First-principles data

Task: estimate the DFT-r2SCAN result for CsRbS2 (space group Imm2).
Answer: modulus of rigidity (Hill average) 4.20 GPa, polycrystalline Young's modulus (Hill) 11.47 GPa, ν$_{VRH}$ 0.366, polycrystalline longitudinal sound velocity 2.618 km/s, S-wave velocity of the polycrystalline material 1.205 km/s and θ$_D$ from elastic constants 117.7 K

Task: estimate the MACE-MPA-0 (machine-learned potential) result for Cd$_2$ZnSeTe$_2$ (space group Cm).
Answer: modulus of rigidity (Hill average) 15.73 GPa, polycrystalline Young's modulus (Hill) 41.76 GPa, ν$_{VRH}$ 0.327, polycrystalline longitudinal sound velocity 3.366 km/s, S-wave velocity of the polycrystalline material 1.705 km/s and θ$_D$ from elastic constants 179.3 K

Q: What does MACE-MPA-0 (machine-learned potential) give for TaRh3 (space group R-3m)?
A: The modulus of rigidity (Hill average) is 151.0 GPa, the polycrystalline Young's modulus (Hill) is 384.7 GPa, the stiffness matrix element C11 is 442.1 GPa, the stiffness matrix element C12 is 203.2 GPa, the stiffness matrix element C44 is 176.7 GPa and the ν$_{VRH}$ is 0.273.

Task: estimate the PET-MAD-S 1.6 (machine-learned potential) result for In4SbSe3 (space group I4/mmm).
Answer: modulus of rigidity (Hill average) 27.91 GPa, polycrystalline Young's modulus (Hill) 71.79 GPa, stiffness matrix element C11 101.2 GPa, stiffness matrix element C12 31.01 GPa, stiffness matrix element C13 33.27 GPa and stiffness matrix element C33 106.6 GPa

Task: estimate the PET-OMat-S (machine-learned potential) result for SnPb$_2$Si$_3$C$_4$Ge$_2$ (space group P1).
Answer: modulus of rigidity (Hill average) 34.82 GPa, polycrystalline Young's modulus (Hill) 91.72 GPa, maximum zone-centre vibrational frequency of the computational cell 844.5 cm⁻¹, Sn$_3$Si$_3$C$_4$Ge$_2$–Pb$_3$Si$_3$C$_4$Ge$_2$ mixing energy (Cm endmembers as reference) -12.94 meV atom⁻¹, ν$_{VRH}$ 0.317 and polycrystalline longitudinal sound velocity 4.533 km/s

Q: What does PET-OMat-S (machine-learned potential) give for Fe$_2$Pd$_4$Se$_3$S (space group Cm)?
A: The modulus of rigidity (Hill average) is 40.74 GPa, the polycrystalline Young's modulus (Hill) is 109.2 GPa, the maximum zone-centre vibrational frequency of the computational cell is 385.0 cm⁻¹, the FePd$_2$Se$_2$–FePd$_2$S$_2$ mixing energy (Ibam endmembers as reference) is 2.155 meV atom⁻¹, the ν$_{VRH}$ is 0.340 and the polycrystalline longitudinal sound velocity is 4.447 km/s.

Q: What does PET-OMat-S (machine-learned potential) give for Hf$_4$Zr$_2$AlAs$_2$ (space group Amm2)?
A: The modulus of rigidity (Hill average) is 53.78 GPa, the polycrystalline Young's modulus (Hill) is 140.8 GPa, the maximum zone-centre vibrational frequency of the computational cell is 427.3 cm⁻¹, the Zr$_6$AlAs$_2$–Hf$_6$AlAs$_2$ mixing energy (P$\bar{6}$2m endmembers as reference) is 28.95 meV atom⁻¹, the ν$_{VRH}$ is 0.309 and the polycrystalline longitudinal sound velocity is 4.429 km/s.

Q: What does PET-MAD-S 1.6 (machine-learned potential) give for Zr$_{12}$Ag$_2$ZnGa (space group Fm$\bar{3}$)?
A: The modulus of rigidity (Hill average) is 36.42 GPa, the polycrystalline Young's modulus (Hill) is 96.63 GPa, the maximum zone-centre vibrational frequency of the computational cell is 198.2 cm⁻¹, the Zr$_6$AgGa–Zr$_6$AgZn mixing energy (Pm$\bar{3}$ endmembers as reference) is 0.701 meV atom⁻¹, the ν$_{VRH}$ is 0.327 and the polycrystalline longitudinal sound velocity is 4.457 km/s.